Simulation summary

crystal & system & method & height of the S atom above its initial position at 7.97 fs [Å] & height of the S atom above its initial position at 16.72 fs [Å] & height of the S atom above its initial position at 25.25 fs [Å] & height of the S atom above its initial position at 38.03 fs [Å] & height of the S atom above its initial position at 54.18 fs [Å] & height of the S atom above its initial position at 77.17 fs [Å] \\
\hline
bare zinc-blende ZnS(110) & recoil ejection of S from the surface, 1.22 nm² slab at 0 K, S launched at 7.819 eV along the outward normal from 0.01 Å below the top atom, 3 bonds to substrate Zn, single run & r²SCAN molecular dynamics & 0.54 & 1.07 & 1.51 & 2.03 & 2.53 & 3.07 \\